Simulation summary

CaYSe2 (P4/mmm), S substituting for Se (next to 4 Ca and 2 Y), 25% S | rMS-RPBEl | density of states within about 0.4 eV of the Fermi level: 0.298 states/eV per atom
Cs2KTiF6 (Fm-3m), neutral fluorine vacancy (V_F), 30-atom cell | GGA-PBEsol | density of states within about 0.4 eV of the Fermi level: 0.420 states/eV per atom | spin polarisation near the Fermi level: 96.17 % | net spin moment of the cell: 4 μB | largest spin moment on one atom: 0.946 μB